| compound | case | method | remark | common logarithm of the transition-state theory (TST) rate per bond per second in 1 molar etchant at 80 °C |
|---|---|---|---|---|
| oxidation of the Si-Si linkage in Si(SiH$_{3}$)(OH)$_{2}$-SiH$_{3}$ (a molecular model of silicon) in aqueous media with H$_{2}$O$_{2}$ as the oxidant | stepwise oxidation mechanism, 2 additional explicit waters, etchant concentration 1 mol/L | PBE0-D3(BJ)/SMD//B3LYP-D4 | this method missed its lab check; the change with temperature is unreliable | -0.2 |